DFT results

DFT-r2SCAN predicts that an In atom (bonded to 6 O; 2.55 Å from the defect) at an O vacancy holding two H (charge +2; as one H on metal and a hydroxyl; the missing O was bonded to 1 In, 1 Ga and 1 Zn; nearest metals Ga at 1.6 Å, Zn at 2.0 Å, Zn at 3.0 Å, In at 3.0 Å and In at 3.6 Å) in low-density a-InGaZnO4 (ρ = 5.24 g/cm³) (remark: not checked against measurements; a learned potential made the glass; without the cell's charged background, about 0.2 eV higher per unit of positive charge; with the core hole its sign may differ) has an initial-state In 1s core-level shift (CLS) from the mean In binding energy in the defect-free film of 0.09 eV and a change in the atom's initial-state In 1s binding energy on introducing the defect of 0.32 eV.